Simulation summary

Within PBEsol on HSE06 geometries, a boron–iron defect pair ($\mathrm{B_{Ga}}$–$\mathrm{Fe_{Ga}}$) in gallium(III) nitride (GaN) (charge -1, spin 2, about C1 symmetry, nucleus: Ga with 4 N at 1.90 to 2.01 Å, 3.09 Å from the atom with the most spin) is found to have a ⁶⁹Ga quadrupole coupling constant of -15.9 MHz and an atomic spin population (Voronoi partitioning) of 0.011 electrons.
Within HSE06, S on O's site in beta-Ga2O3 (C2/m) (charge +1, spin 1/2, on the O site with 3 Ga at a mean 1.91 Å, about C1 symmetry, nucleus: Ga with 5 O at 1.92 to 2.12 Å and 1 S at 2.32 Å, 2.32 Å from the atom with the most spin) (remark: this charge is never the stable one; the sign means little, as η is near 1) is found to have a ⁶⁹Ga quadrupole coupling constant of 8.78 MHz and an EFG asymmetry parameter η of 0.96.